Task: estimate the PBE result for As incorporated on the Si sublattice (As_Si) in A15 trivanadium silicide (12.5% As).
Answer: lattice parameter a 4.707 Å, average nearest-neighbor distance at the 12-coordinate dopant site 2.656 Å and ΔV_atom/V_atom 0.276 %